Calculations on orthorhombic Ba3P4 (100) with a cubic TaN (100) overlayer with r2SCAN+rVV10 with HSE06 band edges (remark: this method failed a lab check: a barrier's change between two metals on one substrate) yield an electron barrier of 0.66 eV and a hole barrier of 0.41 eV.

Calculations on WSi2 on BP(001) with r2SCAN meta-GGA yield an interface energy of 1.92 J/m².

Calculations on amorphous SiO2/largely crystalline HfO2 with an oxide layer of 75% Ti and 25% Li with r2SCAN with HSE06's opening (remark: a learned potential made the glass) yield a computed slab gap of 4.194 eV.

Calculations on the TiIr–4H-SiC (000-1) interface with r2SCAN with HSE06 band edges (remark: this method failed its lab check) yield an electron barrier of 1.20 eV and a hole barrier of 1.94 eV.